At the r2SCAN level, Zr2TiN (Immm) shows a magnetization M of 0.00 Bohr magnetons per atom.